{"compound": "ruthenium (Ru)", "space_group": "No. 225", "system": "S replacing Ru at the coherent twin interface with (111) twin plane", "method": "PBEsol on r2SCAN geometries", "remark": "not checked against measurements; the reference site may not be converged; a lower structure may be missing", "segregation energy (on the site nearest the fault plane, negative if bound) [eV]": 0.187, "segregation energy (on the lowest site near the fault, negative if bound) [eV]": -0.073}